1. bare Ru(0001) surface, C atom (in C12H10Mo; bonded to H, 2 C and Mo; one of 7 alike) of reacted Mo(C6H6)2 (split into C12H10Mo (on Ru) and 2 × H (on Ru)), θ = 0.99 nm⁻²: r²SCAN+rVV10 (remark: other products may be lower) internuclear distance of the carbon-hydrogen bond 1.08 angstrom, minimum C–C bond length 1.42 angstrom, longest C–C bond 1.43 angstrom, internuclear distance of the carbon-molybdenum bond 2.23 angstrom, perpendicular height above the outermost heavy atom of the adsorbate-free substrate 3.7 angstrom
2. hydroxylated monoclinic HfO2 (-111) facet with 2.3 terminal OH and 2.3 μ-OH groups per nm², C atom (bonded to H and 2 C; one of 5 alike) of intact adsorbed aniline, θ = 0.76 nm⁻²: r²SCAN+rVV10 internuclear distance of the carbon-hydrogen bond 1.09 angstrom, C–C bond length 1.39 angstrom, perpendicular height above the outermost heavy atom of the adsorbate-free substrate 1.9 angstrom
3. clean GaAs(110), C atom (bonded to 3 H and C) of intact adsorbed acetic acid, θ = 0.74 nm⁻²: r²SCAN+rVV10 internuclear distance of the carbon-hydrogen bond 1.09 angstrom, C–C bond length 1.48 angstrom, perpendicular height above the outermost heavy atom of the adsorbate-free substrate 2.7 angstrom
4. gaseous isobutene, C atom (bonded to 3 H and C; one of 2 alike), single molecule in vacuum: r²SCAN+rVV10 internuclear distance of the carbon-hydrogen bond 1.09 angstrom, C–C bond length 1.50 angstrom